With PBE0-D3(BJ), we obtain for the gas-phase reaction BiMe2(SiH3) → BiMe2 + SiH3 (remark: not checked against measurements) a bond dissociation enthalpy at 298 K of 218.0 kJ/mol and a reaction entropy at 298 K and 1 bar of 152 J/(mol K).
Calculations on the gas-phase reaction TeMe2 → TeMe + Me with PBE0-D3(BJ) (remark: spin-orbit coupling is treated only roughly) yield a bond dissociation enthalpy at 298 K of 217.6 kJ/mol and a reaction entropy at 298 K and 1 bar of 144 J/(mol K).
With ωB97M(2)//PBE0-D3(BJ), we obtain for the gas-phase reaction MoBr3 → MoBr2 + Br a bond dissociation enthalpy at 298 K of 325.4 kJ/mol.
Calculations on the gas-phase reaction InMe2(nPr) → InMe2 + nPr with r²SCAN-D4//PBE0-D3(BJ) (remark: not checked against measurements) yield a bond dissociation enthalpy at 298 K of 219.7 kJ/mol.
Calculations on the gas-phase reaction Ru(CO)4(PF3) → Ru(CO)3(PF3) + CO with PBE0-D3(BJ) (remark: this method missed its lab check) yield a bond dissociation enthalpy at 298 K of 153.4 kJ/mol and a reaction entropy at 298 K and 1 bar of 149 J/(mol K).
With ωB97M-V//PBE0-D3(BJ), we obtain for the gas-phase reaction ReCp(CO)2(thf) → ReCp(CO)(thf) + CO (thf: tetrahydrofuran) (remark: not checked against measurements) a bond dissociation enthalpy at 298 K of 241.8 kJ/mol, a Gibbs energy of reaction at 298 K and 1 bar of 195 kJ/mol, a Gibbs energy of reaction at 500 K and 1 bar of 162 kJ/mol and a Gibbs energy of reaction at 700 K and 1 bar of 129 kJ/mol.
Calculations on the gas-phase reaction Si(NH2)(NMe2)3 → Si(NMe2)3 + NH2 with r²SCAN-D4//PBE0-D3(BJ) (remark: not checked against measurements) yield a bond dissociation enthalpy at 298 K of 431.3 kJ/mol.
With ωB97M(2)//PBE0-D3(BJ), we obtain for the gas-phase reaction Zr(NHEt)(NMe2)3 → Zr(NMe2)3 + NHEt (remark: not checked against measurements) a bond dissociation enthalpy at 298 K of 392.3 kJ/mol.
With ωB97M-V//PBE0-D3(BJ), we obtain for the gas-phase reaction Ru(acac)2(cod) → Ru(acac)2 + cod (acac: acetylacetonato, cod: 1,5-cyclooctadiene) (remark: not checked against measurements) a bond dissociation enthalpy at 298 K of 224.7 kJ/mol, a Gibbs energy of reaction at 298 K and 1 bar of 155 kJ/mol, a Gibbs energy of reaction at 500 K and 1 bar of 106 kJ/mol and a Gibbs energy of reaction at 700 K and 1 bar of 58 kJ/mol.
Calculations on the gas-phase reaction W(CO)5(CNMe) → W(CO)5 + CNMe (CNMe: methyl isocyanide) with CCSD(T)//PBE0-D3(BJ) yield a bond dissociation enthalpy at 298 K of 205.6 kJ/mol.
Calculations on the gas-phase reaction SnF4 → SnF3 + F with CCSD(T)//PBE0-D3(BJ) yield a bond dissociation enthalpy at 298 K of 450.0 kJ/mol.
Calculations on the gas-phase reaction Li(hfac) → Li + hfac (hfac: hexafluoroacetylacetonato) with ωB97M-V//PBE0-D3(BJ) (remark: not checked against measurements) yield a bond dissociation enthalpy at 298 K of 534.3 kJ/mol, a Gibbs energy of reaction at 298 K and 1 bar of 491 kJ/mol, a Gibbs energy of reaction at 500 K and 1 bar of 462 kJ/mol and a Gibbs energy of reaction at 700 K and 1 bar of 433 kJ/mol.
Calculations on the gas-phase reaction PMe2(NiPr2) → PMe2 + NiPr2 with PBE0-D3(BJ) (remark: not checked against measurements) yield a bond dissociation enthalpy at 298 K of 272.2 kJ/mol and a reaction entropy at 298 K and 1 bar of 204 J/(mol K).
Calculations on the gas-phase reaction AlEt3(thf) → AlEt3 + THF (thf: tetrahydrofuran) with ωB97M(2)//PBE0-D3(BJ) (remark: this method missed its lab check) yield a bond dissociation enthalpy at 298 K of 96.9 kJ/mol.
With CCSD(T)//PBE0-D3(BJ), we obtain for the gas-phase reaction BH2Me → BHMe + H (remark: not checked against measurements) a bond dissociation enthalpy at 298 K of 435.3 kJ/mol.
Calculations on the gas-phase reaction SiCl3(NHiPr) → SiCl3 + NHiPr with r²SCAN-D4//PBE0-D3(BJ) (remark: not checked against measurements) yield a bond dissociation enthalpy at 298 K of 405.2 kJ/mol.
Calculations on the gas-phase reaction BF3(NH2Me) → BF3 + MeNH2 with ωB97M-V//PBE0-D3(BJ) (remark: this method missed its lab check) yield a bond dissociation enthalpy at 298 K of 106.6 kJ/mol, a Gibbs energy of reaction at 298 K and 1 bar of 59 kJ/mol, a Gibbs energy of reaction at 500 K and 1 bar of 26 kJ/mol and a Gibbs energy of reaction at 700 K and 1 bar of -6 kJ/mol.
With PBE0-D3(BJ), we obtain for the gas-phase reaction ZrCl3(hfac) → ZrCl3 + hfac (hfac: hexafluoroacetylacetonato) (remark: not checked against measurements) a bond dissociation enthalpy at 298 K of 484.0 kJ/mol and a reaction entropy at 298 K and 1 bar of 209 J/(mol K).
With ωB97M(2)//PBE0-D3(BJ), we obtain for the gas-phase reaction LaCp2(OEt) → LaCp2 + OEt (remark: not checked against measurements) a bond dissociation enthalpy at 298 K of 468.8 kJ/mol.
Calculations on the gas-phase reaction Ta(iPr)F4 → TaF4 + iPr with PBE0-D3(BJ) yield a bond dissociation enthalpy at 298 K of 249.4 kJ/mol and a reaction entropy at 298 K and 1 bar of 179 J/(mol K).
With r²SCAN-D4//PBE0-D3(BJ), we obtain for the gas-phase reaction WCl5(NMe2) → WCl5 + NMe2 (remark: not checked against measurements; spin-orbit coupling is treated only roughly) a bond dissociation enthalpy at 298 K of 210.4 kJ/mol.
With ωB97M(2)//PBE0-D3(BJ), we obtain for the gas-phase reaction WF5(NiPr2) → WF5 + NiPr2 (remark: not checked against measurements) a bond dissociation enthalpy at 298 K of 308.5 kJ/mol.
Calculations on the gas-phase reaction Zr(NMe2)3(OiPr) → Zr(NMe2)2(OiPr) + NMe2 with CCSD(T)//PBE0-D3(BJ) (remark: not checked against measurements) yield a bond dissociation enthalpy at 298 K of 369.5 kJ/mol.
Calculations on the gas-phase reaction MoF2 → MoF + F with r²SCAN-D4//PBE0-D3(BJ) yield a bond dissociation enthalpy at 298 K of 508.6 kJ/mol.